| compound | symmetry | case | theory | remark | result |
|---|---|---|---|---|---|
| Mg4NiCu2 | No. 166 | neutral Cu_i defect, 28-atom cell, from the pure elements | AM05 | doubtful: it includes the strain energy of another functional's geometry | energy of formation -0.31 eV |
| Ti3Si | No. 223 | - | r2SCAN | - | length of lattice vector a 4.989 Å; density 4.593 g/cm³; average nearest-neighbor distance ⟨dNN⟩ 2.568 Å; Ti–neighbour distance averaged over the 14 closest atoms 2.899 Å |
| BaSr2Pd | No. 63 | Na_Sr defect, 1 in 12 | MS1 | - | density of states N(E) averaged over approximately EF ± 0.4 eV 0.671 states/eV per atom |
| K2LiRhH6 | No. 225 | - | mBEEF | - | volume per atom 12.3 Å³/atom |
| InAl5 | P4/mmm | - | PBEsol | - | volume per atom 17.8 Å³/atom |
| Ba2LaRuO6 | No. 148 | W_Ba defect, 1 in 8 | revTPSS | not the ground state | total magnetic moment per cell 8 μ_B; maximum site-projected spin moment 1.449 μ_B |
| Ag3BiTe4 | No. 12 | Sb_Te defect (next to 4 Ag and 2 Bi), 1 in 12 | HISS | - | density of states N(E) averaged over approximately EF ± 0.4 eV 0.360 states/eV per atom |
| V3WIr4 | No. 44 | - | BEEF-vdW | - | density of states N(E) averaged over approximately EF ± 0.4 eV 0.724 states/eV per atom; ΔE_mix vs. Cmmm VIr and Cmmm WIr 10.17 meV atom⁻¹ |
| Ce2O2S | P-3m1 | (11-20) surface, 3.9 Å film | PBEsol | - | net magnetization 0.40 μB/atom |
| Hg3Se2Te(010) | No. 9 | 13.3 Å film | r2SCAN | - | CBM depth below vacuum 4.79 eV |
| SrPd2P4 | I4/mmm | (100) surface, 10.3 Å film | HISS | doubtful: it includes the strain energy of another functional's geometry | surface energy γ 0.51 J/m2 |
| Sr4PbS5(100) | No. 139 | 4.2 Å film | r2SCAN | - | ionization energy 4.74 eV |
| Ti3AuAl2(010) | No. 65 | 17.6 Å film | r2SCAN | - | electron work function 4.16 eV |
| Tl2WCl4Br2(110) | No. 12 | 11.4 Å film | HSE06 | doubtful | calculated direct gap Eg,dir 0.638 eV |
| YScAg4 | Cmmm | (100) surface, 5.1 Å film | r²SCAN+rVV10 | - | density of states N(E) averaged over approximately EF ± 0.2 eV 0.884 states/eV per atom |
| Y2PtIn(110) | No. 123 | 7.5 Å film | optB88-vdW | - | electron work function 3.12 eV |